Simulation summary

tetragonal CrW$_4$Ta$_5$ (P4/mmm, tetragonal) / r2SCAN meta-GGA / magnetisation μ$_{0M}$ 0.056 T / Fermi-level spin polarization -20 %
Fe3Rh (Immm) / r2SCAN meta-GGA / magnetisation μ$_{0M}$ 2.23 T / Fermi-level spin polarization -36 %; vs experiment: Fe0.75Rh0.25 (alloy): saturation moment per atom 2.39 μB (0 K)
cubic BiRh$_2$Mg (Fm-3m, cubic) / r2SCAN meta-GGA / magnetisation μ$_{0M}$ 0.15 T / Fermi-level spin polarization 32 %
trigonal SnCeLiBr$_6$ (P-31c, trigonal) / r2SCAN+U / magnetisation μ$_{0M}$ 0.040 T
Li3MnSc2S6 (C2/m) / r2SCAN meta-GGA / magnetisation μ$_{0M}$ 0.22 T / Fermi-level spin polarization 100 %
triclinic Al$_2$CuSe$_3$S (P1, triclinic) / r2SCAN meta-GGA / magnetisation μ$_{0M}$ 0.072 T / Fermi-level spin polarization -89 %
monoclinic VCrGdO$_6$ (Cc, monoclinic) / r2SCAN+U / magnetisation μ$_{0M}$ 0.99 T
monoclinic Co$_3$SrP$_2$ (C2/m, monoclinic) / r2SCAN meta-GGA / magnetisation μ$_{0M}$ 0.31 T / Fermi-level spin polarization 41 %
EuGeBr4 (C2) / r2SCAN+rVV10 / magnetisation μ$_{0M}$ 0.41 T
monoclinic CoCu$_3$Rb$_2$F$_{12}$ (C2/m, monoclinic) / r2SCAN+U / magnetisation μ$_{0M}$ 0.089 T / Fermi-level spin polarization 100 %
Tl2PuCl6 (C2/m) / r2SCAN+U / magnetisation μ$_{0M}$ 0.17 T
monoclinic nickel(II) perrhenate (C2/m, monoclinic) / r2SCAN+U+rVV10 / magnetisation μ$_{0M}$ 0.15 T